| crystal | case | method | remark | ¹⁷O quadrupole coupling constant (C_Q) [MHz] | electric field gradient asymmetry parameter |
|---|---|---|---|---|---|
| amorphous In-Zn oxide (In:Zn = 2:1) | O atom (bonded to 2 In and 1 Zn at 1.88 to 2.20 Å), defect-free, quenched sample 1 | r2SCAN | such values missed their lab check; a learned potential made the glass | 5.00 | 0.66 |